Simulation summary

1. tetragonal Pd$_{2}$Ag$_{2}$Ca$_{3}$Sr [#115]: DFT-r2SCAN (remark: doubtful) energy of mixing from SrCa3Pd4 and SrCa3Ag4 in the P4/mmm structure -6.903 meV/atom